{"formula": "hexagonal Hg₃InGa₂C₃ (mercury indium gallium carbide)", "sg": "P6̄2m, hexagonal", "xc": "PBEsol", "heat of formation [eV atom⁻¹]": 0.73}
{"formula": "trigonal ordered GaTe₀.₅Se₀.₂₅S₀.₂₅", "sg": "P3m1, trigonal", "xc": "SevenNet-l3i5+D3(BJ) (machine-learned potential)", "heat of formation [eV atom⁻¹]": -0.43}
{"formula": "cubic KBaHfNbO₆", "sg": "F4̄3m, cubic", "xc": "r2SCAN", "heat of formation [eV atom⁻¹]": -3.30}
{"formula": "VNbO4", "sg": "Cmmm", "xc": "LDA", "remark": "doubtful: it includes the strain energy of another functional's geometry", "heat of formation [eV atom⁻¹]": -2.90}
{"formula": "monoclinic YAl₃O₆ (yttrium aluminum oxide)", "sg": "Pm, monoclinic", "xc": "rSCAN", "remark": "doubtful: it includes the strain energy of another functional's geometry", "heat of formation [eV atom⁻¹]": -3.35}
{"formula": "periclase (magnesia)", "xc": "rev-vdW-DF2", "heat of formation [eV atom⁻¹]": -2.97, "observed": "formation enthalpy -143.84 kcal/mol (fcc, 298 K)"}
{"formula": "hexagonal CaZrIr₆Si₄ (calcium zirconium iridium silicide)", "sg": "P6/mmm, hexagonal", "xc": "MACE-MPA-0 (machine-learned potential)", "heat of formation [eV atom⁻¹]": -0.72}
{"formula": "orthorhombic SrTaP₂Cl", "sg": "Ima2, orthorhombic", "xc": "PBE", "remark": "doubtful: it includes the strain energy of another functional's geometry", "heat of formation [eV atom⁻¹]": -0.96}